Computed values

With r2SCAN, we obtain for a dangling bond of Ge3≡Ge• type near the Ge(001)/GeO2 interface (1.5 Å into the Ge from interface 2, total charge 0, reaction: Ge-H → bare Ge + H on a nearby anion) (remark: one path at one site in one model; only H's modes are counted; not checked against measurements) a ZPE correction to the forward barrier (H) of -0.077 eV, a zero-point energy contribution to the forward reaction barrier for deuterium of -0.054 eV, a ΔZPE of the reverse barrier with hydrogen of -0.149 eV, a zero-point vibrational energy correction to the reverse activation barrier, deuterium isotope of -0.105 eV, a reaction ZPE change, products minus reactants, with ¹H of 0.072 eV and a reaction-energy shift from zero-point motion for ²H of 0.051 eV.
With harmonic transition-state theory on RPBE//rev-vdW-DF2, we obtain for the reaction NH3* + O* → NH2* + OH* on Rh(111) precovered with 9.9 O per nm² (1.01 nm² cell) (remark: the layer rearranges into a higher form than its reference, and a lower one may exist; the search may have missed a lower arrangement of the layer) a log10 of the forward reaction rate per site in s⁻¹ at unit coverages and 200 °C of -0.5, a log10 of the forward reaction rate per site in s⁻¹ at unit coverages and 300 °C of 1.9, a log10 of the forward reaction rate per site in s⁻¹ at unit coverages and 400 °C of 3.6 and a common logarithm of the rate constant of the back reaction in s⁻¹ per site, at 300 °C and unit coverages of 8.5.
With r2SCAN+rVV10, we obtain for the ligand transfer O* + BF3 → O-BF2* + F*, which hands F to a top Hf atom (originally bonded to 6 O) on clean (-111)-oriented slab of monoclinic HfO2 (1.31 nm² cell) (remark: not checked against measurements) an E_ads before reaction (negative = bound) of -2.56 eV and an E(product) − E(separated reactants) of -2.16 eV.
With r2SCAN+rVV10, we obtain for Au_6 on O-terminated TiN(111), O filling every site of the next N layer (lowest heaped or upright form) (remark: an idealized termination) a minimum intra-cluster Au-Au bond length of 2.58 Å, a nearest-neighbour distance to surface O of 2.29 Å, a total Bader charge of the cluster of 0.39 e, a m_s of the cluster (Hirshfeld, net) of 0.0 μ_B and an adhesion energy from a single-point free-cluster reference at the supported geometry (positive if bound) of 1.41 eV.